1. Ba2Mn0.5Zn0.5ReO6 (Fm-3m, #225), configurationally random alloy: r²SCAN+U average magnitude of the local Mn spin moment (atomic spheres) 4.15 μ_B, average magnitude of the local Re spin moment (atomic spheres) 0.39 μ_B
2. Co0.75Fe0.25B (Pnma), random alloy: r²SCAN average magnitude of the local Fe spin moment (atomic spheres) 1.69 μ_B, average magnitude of the local Co spin moment (atomic spheres) 0.21 μ_B
3. Fe0.733Co0.267Ti2S4 (C2/m, #12), configurationally random alloy: r²SCAN (remark: One of its two starts of the spins gave no result, and may have been far lower, so its energies are only upper limits) average magnitude of the local Fe spin moment (atomic spheres) 3.04 μ_B, average magnitude of the local Co spin moment (atomic spheres) 1.88 μ_B, average magnitude of the local Ti spin moment (atomic spheres) 0.40 μ_B
4. Gd2Si0.125Ge0.875O5 (P21/c, #14), configurationally random alloy: r²SCAN average magnitude of the local Gd spin moment (atomic spheres) 6.86 μ_B
5. Hf0.762Cr0.238Se2 (P-3m1), random alloy: r²SCAN+rVV10 average magnitude of the local Cr spin moment (atomic spheres) 2.82 μ_B
6. GdAl0.75Sc0.25O3 (Pnma, #62), configurationally random alloy: r²SCAN average magnitude of the local Gd spin moment (atomic spheres) 6.86 μ_B
7. Ni1.75Mg0.25GeO4 (Fd-3m), random alloy: r²SCAN+U average magnitude of the local Ni spin moment (atomic spheres) 1.70 μ_B, average magnitude of the local O spin moment (atomic spheres) 0.06 μ_B
8. Mg0.75V0.25S (Fm-3m, #225), configurationally random alloy: r²SCAN average magnitude of the local V spin moment (atomic spheres) 2.42 μ_B
9. Mo0.25Ta0.75Se2 (P63/mmc, #194), configurationally random alloy: r²SCAN+rVV10 average magnitude of the local Mo spin moment (atomic spheres) 0.20 μ_B, average magnitude of the local Ta spin moment (atomic spheres) 0.12 μ_B
10. LuNi0.25Rh0.75O3 (P21/c, #14), configurationally random alloy: r²SCAN+U average magnitude of the local Ni spin moment (atomic spheres) 1.63 μ_B, average magnitude of the local Rh spin moment (atomic spheres) 0.15 μ_B
11. BaMo0.75Zr0.25O3 (P4/mmm, #123), configurationally random alloy: r²SCAN+U average magnitude of the local Mo spin moment (atomic spheres) 1.05 μ_B
12. Ca2Ru1.5Sb0.5O7 (Fd-3m), random alloy: r²SCAN average magnitude of the local Ru spin moment (atomic spheres) 1.42 μ_B, average magnitude of the local O spin moment (atomic spheres) 0.07 μ_B
13. Hf0.952W0.048Se2 (P-3m1, #164), configurationally random alloy: r²SCAN+rVV10 average magnitude of the local W spin moment (atomic spheres) 1.12 μ_B
14. Ni0.125Mg0.875MoO4 (P2/c), random alloy: r²SCAN+U average magnitude of the local Ni spin moment (atomic spheres) 1.70 μ_B
15. Ni0.5Mg0.5O (Fm-3m, #225), configurationally random alloy: r²SCAN+U average magnitude of the local Ni spin moment (atomic spheres) 1.68 μ_B
16. V0.5Ti0.5N (Fm-3m), random alloy: r²SCAN average magnitude of the local V spin moment (atomic spheres) 1.26 μ_B, average magnitude of the local Ti spin moment (atomic spheres) 0.07 μ_B